Computed values

Ca2RhSi2 (#12); DFT-r2SCAN; average Bader charge of Ca: 1.34 e; average Bader charge of Rh: -1.26 e; average Bader charge of Si: -0.71 e
ordered ScHf0.5Ti0.5As2 (#10); DFT-r2SCAN (remark: metallic, and in good metals electrons carry most of the heat); K/G: 1.49; longitudinal sound velocity: 5.42 km s⁻¹; transverse speed of sound: 3.23 km s⁻¹; average speed of sound: 3.57 km s⁻¹; Θ_D: 395 K; minimal lattice thermal conductivity (k_min): 0.91 W/m·K
MnPdCu14 (#38); DFT-r2SCAN; nearest-neighbour spacing d(Cu–Cu): 2.51 angstrom; minimum Mn–Cu interatomic distance: 2.55 angstrom; minimum Pd–Cu interatomic distance: 2.55 angstrom
Ag5Zn4Ga2 (#12); DFT-r2SCAN; minimum Ag–Zn interatomic distance: 2.73 angstrom; minimum Ag–Ga interatomic distance: 2.74 angstrom; minimum Zn–Ga interatomic distance: 2.76 angstrom
CsAg2NbBr8 (#2); DFT-HSE06; theoretical band gap: 0.77 eV
Hf2AuAl3 (#166); DFT-r2SCAN; product of resistivity and electron mean free path along the least favourable axis: 17.6 ×10⁻¹⁶ Ω m²; charge-current spin polarization P_j: -12 %
V2MoO6 (#136); r2SCAN+U; Mo quadrupolar coupling magnitude: 1.91 MHz; Mo NQR frequency ν_NQR (highest line): 0.562 MHz
TlIBr2 (#166); r2SCAN+rVV10; m_e* (DOS): 1.6 m0; effective density of states in the conduction band at 300 K: 4.9e+19 per cm³; ΔE to next CB: 2.98 eV; effective mass of a hole (m*_h): 2.6 m0; hole DOS mass m_dh: 14 m0; valence band effective density of states N_v at 300 K: 1.3e+21 per cm³
Y3CoAl (C2/m); DFT-r2SCAN; zz component of the Co electric-field-gradient tensor in its principal axis system: -2.88 ×10²¹ V/m²; electric field gradient asymmetry η at the cobalt nucleus: 0.06; Co quadrupolar coupling magnitude: 29.3 MHz; Co NQR frequency ν_NQR (highest line): 6.27 MHz; zz component of the Al electric-field-gradient tensor in its principal axis system: 1.02 ×10²¹ V/m²; electric field gradient asymmetry η at the aluminum nucleus: 0.78
C3H9N9O2 (#4); r2SCAN+rVV10; m_e* (10° from [001]): 9.1 m0; electron effective mass along b: 16 m0; m_e* at 10° from the (100) plane normal: 23 m0
Cs2HgGeCl6 (#225); r2SCAN+rVV10; cell volume per atom: 29.0 A^3/atom
C18H14BrN3O2 (#2); r2SCAN+rVV10; energy above the ground-state hull: 266 meV per atom; cohesive energy: 5.16 eV atom⁻¹; crystallographic density D_x: 1.72 g/cm³
HfAuZn (#187); DFT-r2SCAN; Hf 5d PDOS per atom integrated over occupied states: 3.4; occupied Hf 5d band centre relative to E_F: -2.45 eV; Au 5d PDOS per atom integrated over occupied states: 9.6; occupied Au 5d band centre relative to E_F: -5.39 eV; Zn 3d PDOS per atom integrated over occupied states: 9.9; occupied Zn 3d band centre relative to E_F: -7.59 eV
Ca2Au4Ga3Sn (#115); DFT-r2SCAN; ħω_p: 5.45 eV; rms Fermi velocity ⟨v_F²⟩^(1/2): 8.04 ×10⁵ m/s; resistivity–mean free path product (ρλ): 13.9 ×10⁻¹⁶ Ω m²; lowest free-carrier plasma energy: 3.90 eV; largest intraband plasma frequency: 6.07 eV; best-axis ρλ: 10.7 ×10⁻¹⁶ Ω m²
rock salt scandium antimonide; r2SCAN+rVV10; L*: 72; CIELAB red-green coordinate a*: 1; b* (CIELAB color): 0.00; C*: 1
Fe2V(PO4)3 (#15); r2SCAN+U shifted to the HSE06 gap; long-wavelength index of refraction: 1.80; high-frequency dielectric constant: 3.24; index of refraction n for 589 nm light: 1.84; long-wavelength birefringence: 0.046; birefringence value (Δn) at λ = 589 nm: 0.052; V-number: 24
C4SBr4 (#7); DFT-r2SCAN; r²SCAN bandgap excluding SOC: 3.04 eV
tongbaite (chrome carbide); DFT-r2SCAN; optical absorption per unit volume of a small spherical particle in water between 400 and 700 nm: 10 μm²/μm³; optical absorption per unit volume of a small spherical particle in water between 700 and 1350 nm: 3.4 μm²/μm³
anorthite (CAS2) (#2); DFT-r2SCAN; elastic constant C44: 72.0 GPa; elastic constant C55: 40.5 GPa; elastic constant C66: 44.8 GPa; elastic constant C14: -0.2 GPa; elastic constant C15: 8.1 GPa; elastic constant C16: -6.2 GPa
Li4NiNbO6 (#5); r2SCAN+U; m_h* (∥ b): 1.8 m0; hole effective mass at 18° from the c* axis: 2.4 m0; hole band mass in a direction inclined at 18° to [100]: 19 m0
C2H6NaO3PSe (#14); r2SCAN+rVV10; O 2p PDOS per atom integrated over occupied states: 4.8; barycentre of the filled part of the O 2p band referenced to the valence band edge E_v: -3.50 eV; Se 4p PDOS per atom integrated over occupied states: 4.2; barycentre of the filled part of the Se 4p band referenced to the valence band edge E_v: -1.76 eV
ordered Cs0.5Li0.5LaSe2 (#63); r2SCAN+rVV10; minimum Li–Se interatomic distance: 2.53 angstrom; minimum La–Se interatomic distance: 2.97 angstrom; minimum Cs–Se interatomic distance: 3.58 angstrom
SbP5 (#11); DFT-r2SCAN; average Bader charge of Sb: 0.79 e; average Bader charge of P: -0.16 e
C2H6O2 (#19); r2SCAN+rVV10 shifted to the HSE06 gap; long-wavelength index of refraction: 1.53; high-frequency dielectric constant: 2.35; index of refraction n for 589 nm light: 1.54; long-wavelength birefringence: 0.013; birefringence value (Δn) at λ = 589 nm: 0.013; V-number: 81